DFT results

Sn(100) on MgTiO3(0001) (ilmenite structure) by r²SCAN+rVV10 with HSE06 band edges => electron barrier 1.92 eV